Q: What does HSE06-D3(BJ)//r²SCAN+rVV10 with a ωB97M-V cluster correction give for the etch step (*O)SiCl3 + Cl2(g) → *OCl + SiCl4(g) (Cl2 breaking the last Si-O back bond; once the site has reacted with 2 HCl) on a-SiO2 (4.1 OH/nm²) (site: Si, initial bonds: O 1.61 Å, Cl 2.01 Å, Cl 2.03 Å, Cl 2.04 Å, bond broken: 1.61 Å, cell area: 1.45 nm²) (remark: not checked against measurements; one patch of a glass that a learned potential made; one site of one small amorphous model; the surface is metastable, as it has a lower form)?
A: The adsorption energy ΔE_ads of the unreacted species (more negative = more strongly bound) is -0.24 eV, the ΔE_rxn with reactants and products at infinite separation is 1.53 eV, the reaction energy ΔEr (free reactants to adsorbed products, desorption excluded) is 1.10 eV and the E_des of the gaseous product is 0.42 eV.